Calculated properties

Compound & Case & Theory & Remark & Saddle-point energy relative to the isolated reactants [eV] & Ea from the adsorbed state [eV] & Transition-state destabilization by the inhibitor (positive if raised), inhibited minus uninhibited surface at their respective best sites [eV] \\
\hline
bare Ru(0001) surface & reaction Hf(NMe2)4 → Hf(NMe2)3* + NMe2* (Hf(NMe2)4 = tetrakis(dimethylamido)hafnium) at a full inhibitor layer of methoxytrimethylsilane (bound by SiMe3(OMe) → SiC4H11O* + ½ H2; 2.5 per nm²), less one molecule per cell,, surface cell area 1.57 nm² & r2SCAN+rVV10 & not checked against measurements; from a constrained structure, not a true saddle & -1.33 & 0.34 & 1.87 \\